Calculated properties

With r2SCAN+rVV10, we obtain for an unsupported 6-cation-layer (010) slab cleaved from ferroelectric o-Hf0.5Zr0.5O2 (Pca21) (2 NH3 adsorbed for every 27 Å² of each face, alternately stacked Hf and Zr planes, polar direction parallel to c) (remark: not checked against measurements) an ECoN in cation layer 1 from the surface (mean of both sides) of 6.6, an ECoN in cation layer 2 from the surface (mean of both sides) of 6.8 and an ECoN in cation layer 3 from the surface (mean of both sides) of 6.8.